First-principles data

According to HSE06 hybrid DFT, a substitutional Cl impurity at the O site (next to 1 V) in alpha-Sr<sub>2</sub>VO<sub>4</sub> [I4/mmm, No. 139] (site fraction 1/20) has a density of states within about 0.4 eV of the Fermi level of 0.044 states/eV per atom, a spin polarisation near the Fermi level of 99.76 %, a net spin moment of the cell of 6 μB and a largest spin moment on one atom of 1.031 μB.